Simulation summary

With DFT (LDA), we obtain for MnSr2O3Cl (P4/nmm) (non-spin-polarized) (remark: doubtful: it includes the strain energy of another functional's geometry) a ΔE vs. FM start of 727.5 meV per Mn atom.
With DFT (PBEsol), we obtain for VWS2Se2 (P3m1) a magnetic moment of 0.11 μ_B/atom.